Computed values

Crystal & Space group & Theory & ⟨d⟩ from the Zn site to its 12 NNs [Å] \\
\hline
Zn$_5$Al$_2$ & C2/c, no. 15 & r²SCAN & 2.776 \\